Relaxed structures from a DFT study of the ligand transfer F* + SiHCl(CH3)2 → Cl* + SiHF(CH3)2, which hands Cl to a top Ga atom (originally bonded to 3 N and 3 F) on GaN(0001), with three F for every four top Ga atoms

They can include metastable forms and reference structures, such as a clean host or a free molecule. Learned potentials proposed many of the starting structures, and made any amorphous part.

A slab (C2ClF12Ga64H19N64Si), relaxed in r2SCAN+rVV10 with the first 76 atoms held:
163
Lattice="12.7081 0 0 -6.3541 11.0056 0 0 0 27.5" pbc="T T F"
H 1.577 0.924 6
H 4.777 0.924 6
H 7.931 0.924 6
H 11.131 0.924 6
H 0 3.655 6
H 6.354 3.655 6
H -1.6 6.427 6
H 1.6 6.427 6
H 4.754 6.427 6
H 7.954 6.427 6
H -3.177 9.158 6
H 3.177 9.158 6
N 1.592 0.915 7.02
N 4.763 0.915 7.02
N 7.946 0.915 7.02
N 11.117 0.915 7.02
N 0 3.672 7.02
N 3.177 3.668 6.953
N 6.354 3.672 7.02
N 9.531 3.668 6.953
N -1.585 6.418 7.02
N 1.586 6.418 7.02
N 4.769 6.418 7.02
N 7.94 6.418 7.02
N -3.177 9.175 7.02
N 0 9.171 6.953
N 3.177 9.175 7.02
N 6.354 9.171 6.953
Ga 0 1.834 7.64
Ga 6.354 1.834 7.64
Ga 3.177 1.913 7.603
Ga 9.531 1.913 7.603
Ga -1.657 4.546 7.603
Ga 1.657 4.546 7.603
Ga 4.697 4.546 7.603
Ga 8.011 4.546 7.603
Ga -3.177 7.337 7.64
Ga 3.177 7.337 7.64
Ga 0 7.416 7.603
Ga 6.354 7.416 7.603
Ga -4.834 10.049 7.603
Ga -1.52 10.049 7.603
Ga 1.52 10.049 7.603
Ga 4.834 10.049 7.603
N 0 1.834 9.559
N 3.177 1.834 9.559
N 6.354 1.834 9.559
N 9.531 1.834 9.559
N -1.589 4.586 9.559
N 1.589 4.586 9.559
N 4.766 4.586 9.559
N 7.943 4.586 9.559
N -3.177 7.337 9.559
N 0 7.337 9.559
N 3.177 7.337 9.559
N 6.354 7.337 9.559
N -4.766 10.088 9.559
N -1.589 10.088 9.559
N 1.589 10.088 9.559
N 4.766 10.088 9.559
Ga 1.589 0.917 10.197
Ga 4.766 0.917 10.197
Ga 7.943 0.917 10.197
Ga 11.12 0.917 10.197
Ga 0 3.668 10.197
Ga 3.177 3.668 10.197
Ga 6.354 3.668 10.197
Ga 9.531 3.668 10.197
Ga -1.589 6.42 10.197
Ga 1.588 6.42 10.197
Ga 4.765 6.42 10.197
Ga 7.943 6.42 10.197
Ga -3.177 9.171 10.197
Ga 0 9.171 10.197
Ga 3.177 9.171 10.197
Ga 6.354 9.171 10.197
N 1.598 0.926 12.137
N 7.92 0.923 12.137
N 11.095 0.901 12.132
N -0.014 3.637 12.108
N 6.343 3.686 12.149
N 9.522 3.675 12.138
N -1.576 6.398 12.14
N 1.606 6.422 12.107
N -3.148 9.141 12.13
N 0.005 9.183 12.13
N 6.355 9.181 12.138
N 4.741 0.933 12.156
N 3.197 3.663 12.151
N 4.768 6.439 12.17
N 7.958 6.436 12.156
N 3.172 9.162 12.151
Ga 1.577 4.576 12.699
Ga 0.022 7.336 12.735
Ga -4.733 10.082 12.735
Ga -0.016 1.807 12.76
Ga 9.514 1.844 12.765
Ga 6.33 1.853 12.784
Ga -1.58 4.556 12.783
Ga 4.762 4.609 12.84
Ga 7.937 4.598 12.805
Ga -3.144 7.317 12.83
Ga 3.161 7.33 12.824
Ga 6.371 7.357 12.822
Ga -1.586 10.097 12.784
Ga 1.588 10.094 12.771
Ga 4.761 10.076 12.789
Ga 3.158 1.849 12.858
N 1.528 4.564 14.571
N 0.063 7.354 14.64
N -4.672 10.076 14.631
N -0.064 1.771 14.674
N 9.49 1.844 14.702
N 6.323 1.857 14.726
N -1.558 4.508 14.74
N 7.936 4.605 14.74
N -1.564 10.11 14.715
N 1.596 10.112 14.744
N 4.747 4.635 14.818
N -3.063 7.283 14.811
N 3.108 7.336 14.791
N 6.397 7.403 14.774
N 4.747 10.059 14.763
N 3.119 1.867 14.888
Ga 7.909 0.95 15.251
Ga 0.064 3.594 15.326
Ga -1.418 6.339 15.298
Ga -0.007 9.155 15.298
Ga 3.158 9.16 15.342
Ga 6.43 9.276 15.329
Ga 1.479 0.871 15.394
Ga 4.747 0.923 15.406
Ga 11.076 0.908 15.35
Ga 6.349 3.696 15.4
Ga 9.514 3.674 15.368
Ga 3.067 3.783 15.402
Ga 1.541 6.292 15.399
Ga 7.979 6.431 15.417
Ga -3.123 9.157 15.361
Ga 4.76 6.498 15.453
F -0.05 5.763 16.638
F 1.162 2.904 16.705
F 2.782 5.25 16.689
F -5.946 10.747 16.671
H 7.942 0.89 17.037
F 4.808 7.346 17.028
F 0.092 8.861 17.045
F 10.762 1.046 17.085
F 9.635 3.731 17.127
F -3.261 9.348 17.103
F 4.949 0.874 17.156
F 6.376 3.536 17.153
F 7.934 6.501 17.167
Cl 2.996 9.488 17.761
Si 8.298 0.263 18.426
H -0.277 10.187 18.683
H 9.471 2.336 18.884
C 0.398 10.793 19.277
C 9.395 1.371 19.39
H 6.25 0.72 19.549
H 10.401 0.969 19.485
H 0.669 10.262 20.195
H 8.944 1.506 20.375

A slab (C2ClF12Ga64H19N64Si), relaxed in r2SCAN+rVV10 with the first 76 atoms held:
163
Lattice="12.7081 0 0 -6.3541 11.0056 0 0 0 27.5" pbc="T T F"
H 1.577 0.924 6
H 4.777 0.924 6
H 7.931 0.924 6
H 11.131 0.924 6
H 0 3.655 6
H 6.354 3.655 6
H -1.6 6.427 6
H 1.6 6.427 6
H 4.754 6.427 6
H 7.954 6.427 6
H -3.177 9.158 6
H 3.177 9.158 6
N 1.592 0.915 7.02
N 4.763 0.915 7.02
N 7.946 0.915 7.02
N 11.117 0.915 7.02
N 0 3.672 7.02
N 3.177 3.668 6.953
N 6.354 3.672 7.02
N 9.531 3.668 6.953
N -1.585 6.418 7.02
N 1.586 6.418 7.02
N 4.769 6.418 7.02
N 7.94 6.418 7.02
N -3.177 9.175 7.02
N 0 9.171 6.953
N 3.177 9.175 7.02
N 6.354 9.171 6.953
Ga 0 1.834 7.64
Ga 6.354 1.834 7.64
Ga 3.177 1.913 7.603
Ga 9.531 1.913 7.603
Ga -1.657 4.546 7.603
Ga 1.657 4.546 7.603
Ga 4.697 4.546 7.603
Ga 8.011 4.546 7.603
Ga -3.177 7.337 7.64
Ga 3.177 7.337 7.64
Ga 0 7.416 7.603
Ga 6.354 7.416 7.603
Ga -4.834 10.049 7.603
Ga -1.52 10.049 7.603
Ga 1.52 10.049 7.603
Ga 4.834 10.049 7.603
N 0 1.834 9.559
N 3.177 1.834 9.559
N 6.354 1.834 9.559
N 9.531 1.834 9.559
N -1.589 4.586 9.559
N 1.589 4.586 9.559
N 4.766 4.586 9.559
N 7.943 4.586 9.559
N -3.177 7.337 9.559
N 0 7.337 9.559
N 3.177 7.337 9.559
N 6.354 7.337 9.559
N -4.766 10.088 9.559
N -1.589 10.088 9.559
N 1.589 10.088 9.559
N 4.766 10.088 9.559
Ga 1.589 0.917 10.197
Ga 4.766 0.917 10.197
Ga 7.943 0.917 10.197
Ga 11.12 0.917 10.197
Ga 0 3.668 10.197
Ga 3.177 3.668 10.197
Ga 6.354 3.668 10.197
Ga 9.531 3.668 10.197
Ga -1.589 6.42 10.197
Ga 1.588 6.42 10.197
Ga 4.765 6.42 10.197
Ga 7.943 6.42 10.197
Ga -3.177 9.171 10.197
Ga 0 9.171 10.197
Ga 3.177 9.171 10.197
Ga 6.354 9.171 10.197
N 4.745 0.916 12.147
N 7.934 0.916 12.124
N -0.019 3.638 12.11
N 3.177 3.646 12.136
N 6.336 3.707 12.123
N -1.581 6.397 12.14
N 1.604 6.436 12.104
N 4.757 6.434 12.146
N 0.009 9.179 12.134
N 3.187 9.171 12.143
N 6.368 9.182 12.145
N 1.606 0.919 12.17
N 11.108 0.92 12.155
N 9.504 3.662 12.152
N 7.963 6.426 12.151
N -3.155 9.153 12.157
Ga 6.341 1.866 12.698
Ga 1.572 4.587 12.689
Ga 0.004 1.822 12.807
Ga 9.505 1.834 12.802
Ga -1.593 4.549 12.778
Ga 4.73 4.599 12.801
Ga 7.923 4.595 12.815
Ga -3.147 7.319 12.829
Ga 0.015 7.335 12.753
Ga 3.166 7.34 12.808
Ga 6.364 7.338 12.778
Ga -4.738 10.084 12.806
Ga -1.57 10.085 12.804
Ga 1.598 10.088 12.767
Ga 4.775 10.089 12.781
Ga 3.183 1.844 12.872
N 1.524 4.613 14.548
N 6.348 1.921 14.584
N -0.011 1.81 14.743
N -1.602 4.491 14.724
N 4.677 4.616 14.742
N 6.367 7.342 14.71
N 0.033 7.354 14.66
N 1.63 10.101 14.722
N 9.45 1.81 14.772
N 7.89 4.597 14.778
N -3.088 7.283 14.801
N 3.135 7.363 14.768
N -4.716 10.07 14.755
N -1.533 10.094 14.764
N 4.786 10.083 14.757
N 3.225 1.857 14.921
Ga 4.901 0.93 15.334
Ga 7.81 0.916 15.27
Ga 11.092 0.939 15.348
Ga 0.069 3.668 15.343
Ga 6.264 3.701 15.339
Ga -1.449 6.323 15.295
Ga 3.189 9.175 15.325
Ga 6.395 9.163 15.282
Ga 9.485 3.658 15.386
Ga 3.016 3.792 15.445
Ga 1.548 6.347 15.4
Ga 4.731 6.432 15.369
Ga 7.957 6.431 15.401
Ga -3.122 9.148 15.406
Ga 0.057 9.154 15.39
Ga 1.582 0.936 15.486
F 6.439 0.444 16.638
F -0.169 5.659 16.628
F 1.387 3.137 16.663
F 2.718 5.405 16.67
F 5.76 3.255 16.992
F 0.711 8.606 16.97
F 10.943 0.95 17.108
F 9.539 3.743 17.142
F 5.037 6.714 17.089
F 7.962 6.668 17.149
H 6.262 9.11 17.081
F 1.357 0.424 17.163
F -2.877 9.193 17.151
Cl 3.463 9.184 17.751
Si 5.522 9.099 18.458
H 12.046 0.543 18.837
H 6.626 6.998 18.965
C 5.836 7.582 19.441
C 5.91 10.634 19.376
H 4.953 6.949 19.501
H -5.728 10.597 19.601
H 5.358 10.606 20.32
H 6.15 7.893 20.44

A slab (C2ClF12Ga64H19N64Si), relaxed in r2SCAN+rVV10 with the first 76 atoms held:
163
Lattice="12.7081 0 0 -6.3541 11.0056 0 0 0 27.5" pbc="T T F"
H 1.577 0.924 6
H 4.777 0.924 6
H 7.931 0.924 6
H 11.131 0.924 6
H 0 3.655 6
H 6.354 3.655 6
H -1.6 6.427 6
H 1.6 6.427 6
H 4.754 6.427 6
H 7.954 6.427 6
H -3.177 9.158 6
H 3.177 9.158 6
N 1.592 0.915 7.02
N 4.763 0.915 7.02
N 7.946 0.915 7.02
N 11.117 0.915 7.02
N 0 3.672 7.02
N 3.177 3.668 6.953
N 6.354 3.672 7.02
N 9.531 3.668 6.953
N -1.585 6.418 7.02
N 1.586 6.418 7.02
N 4.769 6.418 7.02
N 7.94 6.418 7.02
N -3.177 9.175 7.02
N 0 9.171 6.953
N 3.177 9.175 7.02
N 6.354 9.171 6.953
Ga 0 1.834 7.64
Ga 6.354 1.834 7.64
Ga 3.177 1.913 7.603
Ga 9.531 1.913 7.603
Ga -1.657 4.546 7.603
Ga 1.657 4.546 7.603
Ga 4.697 4.546 7.603
Ga 8.011 4.546 7.603
Ga -3.177 7.337 7.64
Ga 3.177 7.337 7.64
Ga 0 7.416 7.603
Ga 6.354 7.416 7.603
Ga -4.834 10.049 7.603
Ga -1.52 10.049 7.603
Ga 1.52 10.049 7.603
Ga 4.834 10.049 7.603
N 0 1.834 9.559
N 3.177 1.834 9.559
N 6.354 1.834 9.559
N 9.531 1.834 9.559
N -1.589 4.586 9.559
N 1.589 4.586 9.559
N 4.766 4.586 9.559
N 7.943 4.586 9.559
N -3.177 7.337 9.559
N 0 7.337 9.559
N 3.177 7.337 9.559
N 6.354 7.337 9.559
N -4.766 10.088 9.559
N -1.589 10.088 9.559
N 1.589 10.088 9.559
N 4.766 10.088 9.559
Ga 1.589 0.917 10.197
Ga 4.766 0.917 10.197
Ga 7.943 0.917 10.197
Ga 11.12 0.917 10.197
Ga 0 3.668 10.197
Ga 3.177 3.668 10.197
Ga 6.354 3.668 10.197
Ga 9.531 3.668 10.197
Ga -1.589 6.42 10.197
Ga 1.588 6.42 10.197
Ga 4.765 6.42 10.197
Ga 7.943 6.42 10.197
Ga -3.177 9.171 10.197
Ga 0 9.171 10.197
Ga 3.177 9.171 10.197
Ga 6.354 9.171 10.197
N 4.746 0.913 12.147
N 7.932 0.914 12.127
N -0.018 3.639 12.107
N 3.18 3.647 12.137
N 6.331 3.709 12.125
N 9.502 3.657 12.146
N -1.579 6.401 12.141
N 1.609 6.438 12.108
N 4.761 6.428 12.138
N 7.965 6.424 12.148
N 0.008 9.172 12.137
N 3.184 9.171 12.143
N 6.368 9.181 12.147
N 1.601 0.926 12.17
N 11.11 0.928 12.155
N -3.156 9.151 12.156
Ga 6.339 1.87 12.7
Ga 1.573 4.586 12.685
Ga 0.002 1.831 12.823
Ga 9.504 1.832 12.806
Ga -1.596 4.549 12.765
Ga 4.727 4.604 12.821
Ga 7.924 4.593 12.809
Ga -3.149 7.317 12.832
Ga 0.019 7.33 12.763
Ga 3.184 7.333 12.811
Ga 6.36 7.326 12.778
Ga -4.732 10.092 12.796
Ga -1.572 10.082 12.801
Ga 1.592 10.086 12.768
Ga 4.771 10.096 12.764
Ga 3.183 1.844 12.868
N 1.526 4.616 14.543
N 6.342 1.925 14.588
N -1.613 4.488 14.693
N 0.04 7.34 14.684
N 6.37 7.337 14.703
N -4.711 10.087 14.747
N 1.616 10.096 14.73
N 4.785 10.092 14.739
N -0.017 1.83 14.77
N 9.449 1.803 14.781
N 4.669 4.625 14.763
N 7.895 4.595 14.764
N -3.09 7.282 14.812
N 3.17 7.359 14.764
N -1.538 10.086 14.76
N 3.226 1.85 14.909
Ga 6.4 9.165 15.181
Ga 4.896 0.921 15.318
Ga 7.802 0.917 15.276
Ga 6.267 3.711 15.338
Ga -1.456 6.306 15.297
Ga 3.193 9.175 15.276
Ga 11.093 0.941 15.364
Ga 0.062 3.704 15.367
Ga 9.484 3.659 15.374
Ga 3.011 3.784 15.431
Ga 1.584 6.356 15.366
Ga 7.953 6.427 15.394
Ga -3.128 9.15 15.407
Ga 0.042 9.148 15.402
Ga 1.58 0.946 15.499
Ga 4.752 6.43 15.522
F 6.419 0.459 16.641
F -0.24 5.546 16.628
F 1.455 3.15 16.654
F 2.647 5.468 16.702
F 5.907 3.346 17.041
H 4.998 6.565 17.024
F 0.583 8.64 17.027
F 10.935 0.821 17.123
F 9.614 3.729 17.128
F 1.364 0.466 17.185
F 7.856 6.573 17.153
F 6.234 9.097 17.201
F -2.908 9.182 17.154
Cl 3.344 9.122 17.756
Si 5.333 9.064 18.586
H 11.952 0.46 18.972
H 6.462 6.971 19.015
H 4.726 6.771 19.271
C 5.565 7.45 19.418
C 5.697 10.556 19.559
H -5.977 10.467 19.906
H 5.043 10.601 20.432
H 5.704 7.621 20.487

A slab (ClF11Ga64H12N64), relaxed in r2SCAN+rVV10 with the first 76 atoms held:
152
Lattice="12.7081 0 0 -6.3541 11.0056 0 0 0 27.5" pbc="T T F"
H 1.577 0.924 6
H 4.777 0.924 6
H 7.931 0.924 6
H 11.131 0.924 6
H 0 3.655 6
H 6.354 3.655 6
H -1.6 6.427 6
H 1.6 6.427 6
H 4.754 6.427 6
H 7.954 6.427 6
H -3.177 9.158 6
H 3.177 9.158 6
N 1.592 0.915 7.02
N 4.763 0.915 7.02
N 7.946 0.915 7.02
N 11.117 0.915 7.02
N 0 3.672 7.02
N 3.177 3.668 6.953
N 6.354 3.672 7.02
N 9.531 3.668 6.953
N -1.585 6.418 7.02
N 1.586 6.418 7.02
N 4.769 6.418 7.02
N 7.94 6.418 7.02
N -3.177 9.175 7.02
N 0 9.171 6.953
N 3.177 9.175 7.02
N 6.354 9.171 6.953
Ga 0 1.834 7.64
Ga 6.354 1.834 7.64
Ga 3.177 1.913 7.603
Ga 9.531 1.913 7.603
Ga -1.657 4.546 7.603
Ga 1.657 4.546 7.603
Ga 4.697 4.546 7.603
Ga 8.011 4.546 7.603
Ga -3.177 7.337 7.64
Ga 3.177 7.337 7.64
Ga 0 7.416 7.603
Ga 6.354 7.416 7.603
Ga -4.834 10.049 7.603
Ga -1.52 10.049 7.603
Ga 1.52 10.049 7.603
Ga 4.834 10.049 7.603
N 0 1.834 9.559
N 3.177 1.834 9.559
N 6.354 1.834 9.559
N 9.531 1.834 9.559
N -1.589 4.586 9.559
N 1.589 4.586 9.559
N 4.766 4.586 9.559
N 7.943 4.586 9.559
N -3.177 7.337 9.559
N 0 7.337 9.559
N 3.177 7.337 9.559
N 6.354 7.337 9.559
N -4.766 10.088 9.559
N -1.589 10.088 9.559
N 1.589 10.088 9.559
N 4.766 10.088 9.559
Ga 1.589 0.917 10.197
Ga 4.766 0.917 10.197
Ga 7.943 0.917 10.197
Ga 11.12 0.917 10.197
Ga 0 3.668 10.197
Ga 3.177 3.668 10.197
Ga 6.354 3.668 10.197
Ga 9.531 3.668 10.197
Ga -1.589 6.42 10.197
Ga 1.588 6.42 10.197
Ga 4.765 6.42 10.197
Ga 7.943 6.42 10.197
Ga -3.177 9.171 10.197
Ga 0 9.171 10.197
Ga 3.177 9.171 10.197
Ga 6.354 9.171 10.197
N 7.954 0.912 12.13
N 11.096 0.909 12.13
N -0.01 3.663 12.12
N 3.152 3.656 12.119
N 6.369 3.691 12.112
N -1.609 6.408 12.144
N 1.58 6.426 12.117
N 4.741 6.418 12.108
N 3.2 9.138 12.133
N 0.003 9.202 12.136
N 6.384 9.178 12.145
N 1.596 0.902 12.16
N 4.77 0.929 12.152
N 9.514 3.662 12.166
N 7.957 6.435 12.157
N -3.158 9.181 12.213
Ga -0.018 1.824 12.726
Ga 6.374 1.865 12.739
Ga 4.75 4.578 12.72
Ga -0.009 7.356 12.723
Ga 3.183 1.845 12.802
Ga 9.521 1.828 12.819
Ga -1.594 4.563 12.783
Ga 1.577 4.598 12.759
Ga 7.933 4.607 12.829
Ga 3.166 7.305 12.815
Ga 6.325 7.329 12.755
Ga 1.629 10.075 12.759
Ga 4.783 10.072 12.778
Ga -3.168 7.338 12.86
Ga -4.762 10.085 12.871
Ga -1.558 10.116 12.867
N -0.061 1.821 14.634
N 6.433 1.924 14.638
N 4.71 4.543 14.596
N 6.249 7.298 14.649
N -0.038 7.399 14.616
N 1.548 4.622 14.675
N 1.711 10.066 14.691
N 4.804 10.059 14.703
N 9.509 1.815 14.812
N 3.185 1.861 14.783
N -1.577 4.516 14.751
N 7.92 4.627 14.805
N 3.134 7.256 14.769
N -3.134 7.309 14.866
N -4.774 10.119 14.925
N -1.495 10.172 14.871
Ga 7.895 0.879 15.301
Ga 11.118 0.873 15.332
Ga 1.542 1.04 15.297
Ga 0.069 3.624 15.307
Ga -1.477 6.354 15.28
Ga 3.254 9.077 15.348
Ga 4.881 1.081 15.38
Ga 6.249 3.745 15.371
Ga 9.502 3.672 15.392
Ga 3.139 3.758 15.384
Ga 4.724 6.289 15.417
Ga 1.471 6.444 15.421
Ga 7.831 6.493 15.412
Ga 6.335 9.045 15.446
Ga 0.14 9.181 15.371
Ga -3.125 9.183 15.52
F 1.312 2.674 16.624
F 6.083 5.4 16.641
F -0.065 5.777 16.635
F 4.996 2.609 16.659
F 3.222 5.191 16.687
F 7.617 7.887 16.727
F 1.218 8.296 16.697
F 6.951 0.372 16.798
F 11.47 0.799 17.067
F 9.521 3.853 17.15
Cl 4.598 8.505 17.227
F -2.713 9.332 17.232

A slab (C2ClF12Ga64H19N64Si), relaxed in r2SCAN+rVV10 with the first 76 atoms held:
163
Lattice="12.7081 0 0 -6.3541 11.0056 0 0 0 27.5" pbc="T T F"
H 1.577 0.924 6
H 4.777 0.924 6
H 7.931 0.924 6
H 11.131 0.924 6
H 0 3.655 6
H 6.354 3.655 6
H -1.6 6.427 6
H 1.6 6.427 6
H 4.754 6.427 6
H 7.954 6.427 6
H -3.177 9.158 6
H 3.177 9.158 6
N 1.592 0.915 7.02
N 4.763 0.915 7.02
N 7.946 0.915 7.02
N 11.117 0.915 7.02
N 0 3.672 7.02
N 3.177 3.668 6.953
N 6.354 3.672 7.02
N 9.531 3.668 6.953
N -1.585 6.418 7.02
N 1.586 6.418 7.02
N 4.769 6.418 7.02
N 7.94 6.418 7.02
N -3.177 9.175 7.02
N 0 9.171 6.953
N 3.177 9.175 7.02
N 6.354 9.171 6.953
Ga 0 1.834 7.64
Ga 6.354 1.834 7.64
Ga 3.177 1.913 7.603
Ga 9.531 1.913 7.603
Ga -1.657 4.546 7.603
Ga 1.657 4.546 7.603
Ga 4.697 4.546 7.603
Ga 8.011 4.546 7.603
Ga -3.177 7.337 7.64
Ga 3.177 7.337 7.64
Ga 0 7.416 7.603
Ga 6.354 7.416 7.603
Ga -4.834 10.049 7.603
Ga -1.52 10.049 7.603
Ga 1.52 10.049 7.603
Ga 4.834 10.049 7.603
N 0 1.834 9.559
N 3.177 1.834 9.559
N 6.354 1.834 9.559
N 9.531 1.834 9.559
N -1.589 4.586 9.559
N 1.589 4.586 9.559
N 4.766 4.586 9.559
N 7.943 4.586 9.559
N -3.177 7.337 9.559
N 0 7.337 9.559
N 3.177 7.337 9.559
N 6.354 7.337 9.559
N -4.766 10.088 9.559
N -1.589 10.088 9.559
N 1.589 10.088 9.559
N 4.766 10.088 9.559
Ga 1.589 0.917 10.197
Ga 4.766 0.917 10.197
Ga 7.943 0.917 10.197
Ga 11.12 0.917 10.197
Ga 0 3.668 10.197
Ga 3.177 3.668 10.197
Ga 6.354 3.668 10.197
Ga 9.531 3.668 10.197
Ga -1.589 6.42 10.197
Ga 1.588 6.42 10.197
Ga 4.765 6.42 10.197
Ga 7.943 6.42 10.197
Ga -3.177 9.171 10.197
Ga 0 9.171 10.197
Ga 3.177 9.171 10.197
Ga 6.354 9.171 10.197
N 1.594 0.902 12.137
N 11.113 0.906 12.118
N 3.149 3.648 12.128
N -0.002 3.692 12.115
N 6.393 3.66 12.133
N -1.608 6.423 12.15
N 1.578 6.444 12.121
N 4.747 6.391 12.103
N 7.948 6.432 12.141
N 3.182 9.152 12.138
N 6.36 9.152 12.13
N 7.952 0.908 12.171
N 4.764 0.954 12.175
N 9.548 3.66 12.163
N -3.175 9.189 12.157
N -0.001 9.195 12.155
Ga 0 1.846 12.687
Ga 4.763 4.548 12.708
Ga 3.149 1.838 12.846
Ga 6.374 1.844 12.837
Ga 9.548 1.825 12.816
Ga -1.578 4.59 12.814
Ga 1.587 4.617 12.752
Ga 7.971 4.606 12.795
Ga -0.016 7.349 12.774
Ga 3.185 7.31 12.782
Ga 6.319 7.31 12.763
Ga -3.185 7.362 12.822
Ga -4.784 10.077 12.819
Ga -1.592 10.123 12.815
Ga 1.612 10.072 12.811
Ga 4.779 10.069 12.752
N -0.027 1.883 14.57
N 4.747 4.456 14.591
N 1.573 4.668 14.675
N 3.207 7.269 14.708
N 6.231 7.257 14.669
N -0.031 7.361 14.707
N 4.793 10.056 14.68
N 9.598 1.8 14.795
N 6.413 1.872 14.811
N -1.54 4.585 14.791
N 8.013 4.636 14.757
N -3.199 7.38 14.775
N 1.654 10.033 14.802
N -4.833 10.077 14.777
N -1.573 10.153 14.772
N 3.079 1.844 14.853
Ga 11.234 0.86 15.248
Ga 0.079 3.653 15.285
Ga 6.376 3.769 15.296
Ga 3.276 9.073 15.339
Ga 0.001 9.175 15.281
Ga 1.425 0.92 15.374
Ga 7.992 0.899 15.419
Ga 3.116 3.737 15.369
Ga 9.574 3.665 15.399
Ga 4.725 6.218 15.4
Ga -1.605 6.442 15.373
Ga 1.584 6.467 15.369
Ga 7.857 6.51 15.376
Ga 6.333 9.04 15.437
Ga -3.213 9.22 15.448
Ga 4.748 0.983 15.452
F 6.196 5.238 16.626
F -0.12 0.403 16.651
F 1.056 3.023 16.742
F 3.448 5.098 16.684
F 7.621 7.917 16.706
F 1.501 7.105 17.033
F 4.804 1.644 17.102
F -1.642 6.529 17.133
F -3.103 9.929 17.08
F 8.09 0.675 17.172
F 9.498 3.619 17.157
Cl 4.558 8.558 17.232
F -0.167 9.36 17.201
H 1.778 9.334 18.76
Si 0.306 9.349 18.855
H 6.407 0.779 19.037
H -0.009 6.928 19.101
H -1.475 10.946 19.34
H -1.499 7.811 19.455
C -0.397 10.913 19.51
C -0.414 7.822 19.572
H -0.185 7.794 20.641
H -0.218 10.968 20.587

A slab (C2ClF12Ga64H19N64Si), relaxed in r2SCAN+rVV10 with the first 76 atoms held:
163
Lattice="12.7081 0 0 -6.3541 11.0056 0 0 0 27.5" pbc="T T F"
H 1.577 0.924 6
H 4.777 0.924 6
H 7.931 0.924 6
H 11.131 0.924 6
H 0 3.655 6
H 6.354 3.655 6
H -1.6 6.427 6
H 1.6 6.427 6
H 4.754 6.427 6
H 7.954 6.427 6
H -3.177 9.158 6
H 3.177 9.158 6
N 1.592 0.915 7.02
N 4.763 0.915 7.02
N 7.946 0.915 7.02
N 11.117 0.915 7.02
N 0 3.672 7.02
N 3.177 3.668 6.953
N 6.354 3.672 7.02
N 9.531 3.668 6.953
N -1.585 6.418 7.02
N 1.586 6.418 7.02
N 4.769 6.418 7.02
N 7.94 6.418 7.02
N -3.177 9.175 7.02
N 0 9.171 6.953
N 3.177 9.175 7.02
N 6.354 9.171 6.953
Ga 0 1.834 7.64
Ga 6.354 1.834 7.64
Ga 3.177 1.913 7.603
Ga 9.531 1.913 7.603
Ga -1.657 4.546 7.603
Ga 1.657 4.546 7.603
Ga 4.697 4.546 7.603
Ga 8.011 4.546 7.603
Ga -3.177 7.337 7.64
Ga 3.177 7.337 7.64
Ga 0 7.416 7.603
Ga 6.354 7.416 7.603
Ga -4.834 10.049 7.603
Ga -1.52 10.049 7.603
Ga 1.52 10.049 7.603
Ga 4.834 10.049 7.603
N 0 1.834 9.559
N 3.177 1.834 9.559
N 6.354 1.834 9.559
N 9.531 1.834 9.559
N -1.589 4.586 9.559
N 1.589 4.586 9.559
N 4.766 4.586 9.559
N 7.943 4.586 9.559
N -3.177 7.337 9.559
N 0 7.337 9.559
N 3.177 7.337 9.559
N 6.354 7.337 9.559
N -4.766 10.088 9.559
N -1.589 10.088 9.559
N 1.589 10.088 9.559
N 4.766 10.088 9.559
Ga 1.589 0.917 10.197
Ga 4.766 0.917 10.197
Ga 7.943 0.917 10.197
Ga 11.12 0.917 10.197
Ga 0 3.668 10.197
Ga 3.177 3.668 10.197
Ga 6.354 3.668 10.197
Ga 9.531 3.668 10.197
Ga -1.589 6.42 10.197
Ga 1.588 6.42 10.197
Ga 4.765 6.42 10.197
Ga 7.943 6.42 10.197
Ga -3.177 9.171 10.197
Ga 0 9.171 10.197
Ga 3.177 9.171 10.197
Ga 6.354 9.171 10.197
N 4.776 0.947 12.126
N 7.948 0.925 12.117
N 11.135 0.904 12.146
N 6.364 3.676 12.139
N 9.54 3.699 12.133
N -1.578 6.409 12.131
N 1.577 6.412 12.133
N 4.762 6.425 12.141
N 7.936 6.425 12.148
N -3.187 9.146 12.124
N -0.009 9.195 12.097
N 3.157 9.158 12.134
N 1.597 0.905 12.176
N 0.011 3.632 12.174
N 3.169 3.673 12.16
N 6.347 9.17 12.154
Ga 9.54 1.857 12.72
Ga -0.002 7.377 12.743
Ga -1.602 10.1 12.708
Ga 3.19 1.834 12.806
Ga 6.377 1.845 12.779
Ga -1.565 4.581 12.812
Ga 1.578 4.594 12.82
Ga 4.773 4.59 12.78
Ga 7.947 4.595 12.807
Ga -3.164 7.31 12.787
Ga 3.16 7.323 12.789
Ga 6.347 7.339 12.816
Ga -4.758 10.061 12.813
Ga 1.566 10.094 12.76
Ga 4.741 10.065 12.788
Ga 0.005 1.799 12.867
N 9.539 1.897 14.623
N -0.005 7.474 14.639
N -1.642 10.135 14.594
N 6.425 1.846 14.723
N 4.782 4.587 14.723
N -3.136 7.272 14.732
N 3.131 7.31 14.722
N 4.688 10.026 14.744
N 1.523 10.108 14.685
N 3.231 1.845 14.783
N -1.541 4.591 14.765
N 1.585 4.618 14.804
N 7.945 4.6 14.763
N 6.333 7.332 14.776
N -4.731 10.007 14.77
N -0.016 1.731 14.873
Ga 4.867 0.882 15.317
Ga 8.031 0.899 15.297
Ga 10.983 0.85 15.32
Ga 3.193 3.694 15.28
Ga 9.552 3.696 15.344
Ga -3.079 9.105 15.3
Ga 3.049 9.146 15.348
Ga 1.655 0.839 15.45
Ga 6.368 3.671 15.374
Ga 4.731 6.419 15.367
Ga 7.949 6.429 15.389
Ga -1.466 6.455 15.356
Ga 1.464 6.499 15.388
Ga 6.333 9.166 15.394
Ga -0.107 9.275 15.433
Ga 0.007 3.65 15.493
F 9.471 0.34 16.63
F -1.706 8.532 16.631
F 5.989 0.007 16.667
F -0.127 5.961 16.692
F 2.457 0.463 17.011
F 6.178 3.386 17.108
F 9.739 3.423 17.077
F 4.426 6.322 17.111
F 8.101 6.635 17.131
F 6.174 9.606 17.099
F 0.436 3.234 17.164
F 3.3 3.628 17.208
Cl 1.762 8.398 17.197
H 2.408 6.138 18.731
Si 3.343 3.887 18.909
H 1.115 4.915 18.872
H 4.734 4.298 19.145
C 2.107 5.209 19.216
H 3.656 1.48 19.288
H 1.941 1.907 19.257
C 2.928 2.233 19.589
H 2.053 5.406 20.29
H 2.927 2.282 20.681
